{"formula": "Li2Pt7Pd7", "sg": "Cm", "case": "+1.6% biaxial strain in the (010) plane", "xc": "GGA-PBEsol", "mean density of states in a window of roughly ±0.4 eV centred on E_F [states/eV per atom]": 1.111}
{"formula": "NiCuAl", "sg": "P3m1", "xc": "GGA-PBEsol", "volumetric mass density [g/cm3]": 6.875, "average nearest-neighbor distance [Å]": 2.458, "a [Å]": 2.643, "unit-cell edge length c [Å]": 5.958, "average distance from the Ni site to its 12 nearest neighbors [Å]": 2.557}